Calculated properties

Crystal, Space group, Case, Method, Remark, Isotropic ⁷⁷Se hyperfine coupling constant [MHz], Anisotropic ⁷⁷Se hyperfine coupling constant b (A∥ = a + 2b) [MHz]
silicon, -, "complex of substitutional Sn and substitutional Se (Sn_Si–Se_Si), charge +1, spin 1/2, about C3v symmetry, nucleus: Se with 3 Si at 2.51 Å and 1 Sn at 2.71 Å, part of the defect, 2.51 Å from the atom with the most spin", DD-PBE0 on HSE06 geometries, probably depends on the cell's size; the isotropic part lacks core polarization, 1513, 5.38
bixbyite indium oxide, "Ia-3, No. 206", "Se-on-O substitution (Se_O), charge +1, spin 1/2, about C1 symmetry, nucleus: Se with 1 O at 2.36 Å and 4 In at 2.42 to 2.90 Å, part of the defect and with the most spin", PBEsol on HSE06 geometries, this charge is never the stable one; the isotropic part lacks core polarization; in a test radical the isotropic part was over 25% off the all-electron value, 320, 201